When the (010) surface of Y2WO6 (P212121) (ending in Y over O, from the bulk band edges) is calculated with r2SCAN meta-GGA, the electron affinity is 3.29 eV.

We ran r2SCAN+rVV10 on the (010) surface of HgCdSe2 (Pmn21) (ending in HgSe over HgSe, from the bulk band edges) and found that its electron affinity is 5.51 eV.

We ran HSE06 hybrid DFT on a (0001) slab of silver bismuth sulphide (AgBiS2) (#166) (outermost layer half a plane of Ag, subsurface S, from the bulk band edges) and found that its electron affinity is 3.69 eV.

We ran r2SCAN meta-GGA on a X1-lutetium orthosilicate(001) slab (outermost layer O, subsurface half a plane of Lu2Si2O2, O, O and O, from the bulk band edges) and found that its electron affinity is 2.84 eV.

We ran r2SCAN meta-GGA on a Ca1 O5 Sn2(001) slab (#2) (outermost layer O, subsurface Sn, from the bulk band edges) and found that its electron affinity is 5.43 eV.

We ran HSE06 hybrid DFT on a Cd1 Mg2 O3(10-11) slab (#164) (outermost layer half a plane of Cd, subsurface O, from the bulk band edges) and found that its electron affinity is 1.99 eV.

When a Cr1 La1 O6 Te1(10-10) slab (#163) (outermost layer Cr (out of CrTe), subsurface half a plane of O, half a plane of O, Te (out of CrTe) and La2O4, from the bulk band edges) is calculated with r2SCAN+U, the electron affinity is 2.60 eV.

When a (101) slab of antimony(III) sulfide (Sb2S3) (#11) (outermost layer S, subsurface Sb, from the bulk band edges) is calculated with r2SCAN+rVV10, the electron affinity is 4.14 eV.

We ran HSE06 hybrid DFT on a Mg1 S4 Zn3(011) slab (#6) (outermost layer MgZnS2, subsurface Zn2S2, from the bulk band edges) and found that its electron affinity is 2.99 eV.

When the (010) surface of CsSmMnSe3 (Cmcm) (ending in Cs over 2 Se, from the bulk band edges) is calculated with r2SCAN+rVV10 (remark: 4f levels left out), the electron affinity is 1.41 eV.

When a sodium cyanide phase III(010) slab (outermost layer NaCN, subsurface NaCN, from the bulk band edges) is calculated with HSE06 hybrid DFT, the electron affinity is 0.89 eV.

We ran HSE06 hybrid DFT on a Cd1 Cu2 Se1 Sn1 Te3(001) slab (#8) (outermost layer half a plane of Cu, subsurface TeSe, from the bulk band edges) and found that its electron affinity is 4.54 eV.

When an Ag2 Ga1 Sc1 Se4(101) slab (#82) (outermost layer Ag, subsurface Se, from the bulk band edges) is calculated with HSE06 hybrid DFT, the electron affinity is 4.08 eV.

When the (131) surface of ZnTa2O6 (Pbcn) (ending in 2 O over O, from the bulk band edges) is calculated with HSE06 hybrid DFT, the electron affinity is 4.05 eV.

We ran HSE06 hybrid DFT on a stannite copper zinc tin sulphide(101) slab (outermost layer half a plane of Zn, subsurface S, from the bulk band edges) and found that its electron affinity is 4.50 eV.

Experimentally, SiC (4H, P63mc) has an electron affinity of 3.7 eV. When a 14H-carborundum(10-10) slab (outermost layer SiC (out of Si5C5), subsurface Si3C3 (out of Si5C5) and Si4C4, from the bulk band edges) is calculated with HSE06 hybrid DFT, the electron affinity is 3.53 eV.

We ran r2SCAN+U on the (001) surface of Y3WO7 (C2221) (ending in 2 O over YW, from the bulk band edges) and found that its electron affinity is 3.08 eV.

When the (010) surface of NH4LiSO4 (Pna21) (ending in H over H, NO and 2 H, from the bulk band edges) is calculated with HSE06 hybrid DFT, the electron affinity is 0.07 eV.

We ran HSE06 hybrid DFT on a C18H10N4O4Zn(01-1) slab (#2) (outermost layer H (out of OH), subsurface H (out of ZnCH), C, C, H, half a plane of C, N, ZnC (out of ZnCH), C, O (out of OH) and N, from the bulk band edges) and found that its electron affinity is 2.86 eV.

When the (101) surface of SrAu2SnS4 (I222) (ending in half a plane of Au over S, from the bulk band edges) is calculated with HSE06 hybrid DFT, the electron affinity is 4.45 eV.

When an orthorhombic dibarium silicate(100) slab (#62) (outermost layer Ba, subsurface 3 O, Si and BaO, from the bulk band edges) is calculated with r2SCAN meta-GGA, the electron affinity is -0.10 eV.

We ran r2SCAN meta-GGA on a hexagonal tungsten silicide(10-11) slab (outermost layer 2 Si, subsurface Si, from the bulk band edges) and found that its electron affinity is 4.45 eV.

We ran r2SCAN+U on the (001) surface of Ni3Fe4(PO4)6 (P-1) (ending in half a plane of O over FeO, from the bulk band edges) and found that its electron affinity is 5.11 eV.

We ran r2SCAN meta-GGA on a Ga7 N8 Sc1(021) slab (#8) (outermost layer Ga4N4, subsurface ScGa3N4, from the bulk band edges) and found that its electron affinity is 3.67 eV.